DFT results

Calculations on rhombohedral ScBi<sub>2</sub>AlO<sub>6</sub> [R3] (+2% biaxial strain in the (0001) plane) with DFT-PBE yield an average electron effective mass of 0.54 m_0.

Calculations on CoAs [P63/mmc] with WC (remark: doubtful: it includes the strain energy of another functional's geometry) yield a ΔH<sub>f</sub> of -0.27 eV per atom. In the lab, CoAs (Pnma) shows a formation enthalpy of -40.6 kJ/mol (298.15 K).

Calculations on orthorhombic Fe<sub>2</sub>TiO<sub>5</sub> (ferric titanate) [Cmcm] with DFT-PBEsol yield a magnetization M of 0.00 μB/atom.

Calculations on Zr3Si3N8 [R3] with DFT-PBE yield an average electron effective mass of 1.07 m_0.